1. rutile TiO2 with 1 Al for Ti and 1 Ta for Ti in 8 formula units, lowest arrangement found, (101) film clamped to the lattice of RuO2, space group P1, the ideal rutile cell's axes, single domain at 0 K and fixed strain: r2SCAN+rVV10 with PBEsol's Born charges and ε∞ (remark: this method missed its lab check; for one orientation of the dopants; undoped rutile TiO2 comes out much too soft) ⟨εs⟩ 101, static dielectric constant perpendicular to the film 105, static dielectric tensor component εaa 121, static εr along b 97.2, static εr along c 85.0
2. Ba-W co-doped m-ZrO2 (P21/c), 6.25 cat% Ba and 6.25 cat% W, stress-free, one quasi-random Zr28Ba2W2O64 cell: DFT-r2SCAN mean static relative permittivity at constant strain 24.5, minimum principal value of the static relative permittivity tensor at fixed strain 19.8, intermediate principal value of the clamped static dielectric tensor 25.3, largest principal static relative permittivity ε^S 28.5